Simulation summary

- decomposition of chemisorbed or physisorbed CH$_{2}$CHNH$_{2}$ to surface-bound CHCHNH$_{2}$ and H on Al/Ni-terminated NiAl(110): harmonic transition-state theory on r2SCAN+rVV10//rev-vdW-DF2 (remark: the same calculation in rev-vdW-DF2 missed its lab check on barriers) log₁₀ of the forward rate constant k$_{f}$ (s⁻¹) at 200 °C 7.4, log₁₀ of the forward rate constant k$_{f}$ (s⁻¹) at 300 °C 8.3, log₁₀ of the forward rate constant k$_{f}$ (s⁻¹) at 400 °C 8.9, base-10 logarithm of the per-site reverse rate constant in s⁻¹ at 300 °C and unit coverages 6.9, reactive sticking coefficient at 300 °C (log10) -0.6
- reaction Ru(Me-amd)2(CO)2* → Ru(CH3NC(CH3)NCH2)(Me-amd)(CO)2* + H* on Ru(0001) precovered with 5.0 O per nm², 1.59 nm² cell, Me-amd: N,N'-dimethylacetamidinate: harmonic transition-state theory on RPBE//rev-vdW-DF2 (remark: may be too fast, as any rise to the separated fragments isn't counted; the reactant is unbound in this method, so this means little) log₁₀ of the forward rate constant k$_{f}$ (s⁻¹) at 200 °C 6.5, log₁₀ of the forward rate constant k$_{f}$ (s⁻¹) at 300 °C 7.7, log₁₀ of the forward rate constant k$_{f}$ (s⁻¹) at 400 °C 8.5